Computed values

| Formula | Symmetry | Method | Result |
|---|---|---|---|
| KHg(BC3N3)(CN) | #14 | DFT-r2SCAN | average partial charge on potassium by Bader partitioning 0.90 e; average partial charge on mercury by Bader partitioning 0.49 e; average partial charge on boron by Bader partitioning 1.70 e; average partial charge on carbon by Bader partitioning 0.61 e; average partial charge on nitrogen by Bader partitioning -1.38 e |
| Tm2MoO6 | #15 | r2SCAN shifted to the HSE06 gap | refractive index n along [010] at λ = 589 nm 2.14; index of refraction at 589 nm for light polarized 7° from the c-axis 2.21; refractive index at 589 nm nearly normal to the bc plane 2.26 |
| Rb2Nb2P2S11 | #11 | r2SCAN+rVV10 | average atomic basin volume of rubidium from Bader analysis 28.3 Å^3; average atomic basin volume of niobium from Bader analysis 12.6 Å^3; average atomic basin volume of phosphorus from Bader analysis 9.8 Å^3; average atomic basin volume of sulfur from Bader analysis 29.8 Å^3 |
| Zr2VS4 | #12 | DFT-r2SCAN | magnitude of the V quadrupole coupling constant 2.02 MHz; highest zero-field quadrupole resonance frequency of the V nuclei 0.397 MHz |
| K2CoI4 | #11 | r2SCAN+U+rVV10 | electron effective mass 18.00 m₀ |
| LaAg3Ga3 | #11 | DFT-r2SCAN | ρ × λ (worst axis) 33.7 ×10⁻¹⁶ Ω m² |
| Ca3Pt8Au | R3m | DFT-r2SCAN | density of states at the Fermi energy 0.64 per eV per atom |
| RbTaMoO6 | #74 | DFT-r2SCAN | stiffness matrix element C44 95.6 GPa; stiffness matrix element C55 107 GPa; stiffness matrix element C66 76.4 GPa |
| PdPt2Ga2 | R-3m | DFT-r2SCAN | orbital-resolved DOS at EF for Pd 4d (eV⁻¹ per Pd atom) 0.16; orbital-resolved DOS at EF for Pt 5d (eV⁻¹ per Pt atom) 0.17; orbital-resolved DOS at EF for Ga 4s (eV⁻¹ per Ga atom) 0.033; orbital-resolved DOS at EF for Ga 4p (eV⁻¹ per Ga atom) 0.16 |
| ScNi2Al4 | #62 | DFT-r2SCAN | ħω_p (intraband, unscreened) 4.29 eV; minimum unscreened plasma energy over polarizations 2.20 eV; lowest bulk plasmon energy 16.66 eV; solar absorptance αs (opaque) 40 %; luminous transmittance of a 10 nm thick film 28 %; spectral width of the indefinite-permittivity range 0.00 eV |
| CsAcSiSe4 | #11 | r2SCAN+rVV10 | Cs 5p electron count per atom (filled states) 6.0; Cs 5p-band center vs. VBM (occupied states) -7.73 eV; Ac 6d electron count per atom (filled states) 1.7; Ac 5f electron count per atom (filled states) 0.4; Ac 5f-band center vs. VBM (occupied states) -2.04 eV; Si 3p electron count per atom (filled states) 2.3 |
| Mg3(AsO4)2 | P21/c | DFT-r2SCAN | stiffness matrix element C44 41.9 GPa; stiffness matrix element C55 33.2 GPa; stiffness matrix element C66 36.4 GPa; stiffness matrix element C15 0.3 GPa; stiffness matrix element C25 -1.4 GPa; stiffness matrix element C35 -11.7 GPa |
| BaCu4O4 | P4/nbm | r2SCAN+U | ρ × λ (worst axis) 134 ×10⁻¹⁶ Ω m²; transport spin polarization -100 % |
| Pt3CuB | #166 | DFT-r2SCAN | average atomic basin volume of platinum from Bader analysis 17.0 Å^3; average atomic basin volume of copper from Bader analysis 12.4 Å^3; average atomic basin volume of boron from Bader analysis 5.7 Å^3 |
| CaMg2Pd4Sn | #166 | DFT-r2SCAN | Pd 4d electron count per atom (filled states) 9.6; mean energy of the filled palladium 4d states measured from the Fermi level -3.15 eV; Sn 5s electron count per atom (filled states) 1.4; mean energy of the filled tin 5s states measured from the Fermi level -8.22 eV; Sn 5p electron count per atom (filled states) 3.2; mean energy of the filled tin 5p states measured from the Fermi level -3.50 eV |
| Sc(ClO4)2(OH)·H2O | #14 | r2SCAN with spin–orbit coupling | r2SCAN band gap with spin-orbit coupling 5.05 eV |
| PdVTe6 | #2 | r2SCAN+rVV10 | density of states at the Fermi energy including spin-orbit interaction 0.42 per eV per atom |
| Eu2Si5N8 | #31 | DFT-r2SCAN | valence band edge splitting ΔEv between spin channels 2.56 eV; onset of opposite-spin states above the bottom of the conduction band 0.73 eV |
| MnFeAl4 | #123 | DFT-r2SCAN | stiffness matrix element C11 175 GPa; stiffness matrix element C12 83.0 GPa; stiffness matrix element C13 87.7 GPa; stiffness matrix element C33 175 GPa; stiffness matrix element C44 160 GPa; stiffness matrix element C66 116 GPa |
| Hf4AuSb | #12 | DFT-r2SCAN | average atomic basin volume of hafnium from Bader analysis 18.3 Å^3; average atomic basin volume of gold from Bader analysis 25.7 Å^3; average atomic basin volume of antimony from Bader analysis 26.9 Å^3 |
| Na5UO6 | #12 | DFT-r2SCAN | modulus of the O atomic spin moment with SO coupling 0.09 μB; spin contribution to the total magnetic moment with SOC 0.61 μB per formula unit |
| U2O2Cl5 | #65 | r2SCAN+U | average atomic basin volume of uranium from Bader analysis 17.2 Å^3; average atomic basin volume of oxygen from Bader analysis 16.9 Å^3; average atomic basin volume of chlorine from Bader analysis 30.8 Å^3 |
| HfZr2Ni2Pd2Sb4 | #6 | DFT-r2SCAN | minimum nickel–antimony bond distance d_min 2.53 angstrom; minimum palladium–antimony bond distance d_min 2.60 angstrom; minimum hafnium–nickel bond distance d_min 2.74 angstrom; minimum zirconium–nickel bond distance d_min 2.77 angstrom; minimum zirconium–antimony bond distance d_min 2.80 angstrom |
| Ba2Zn5Al3 | #115 | DFT-r2SCAN | orbital-resolved DOS at EF for Ba 5d (eV⁻¹ per Ba atom) 1.08; orbital-resolved DOS at EF for Zn 3d (eV⁻¹ per Zn atom) 0.009; orbital-resolved DOS at EF for Al 3p (eV⁻¹ per Al atom) 0.44 |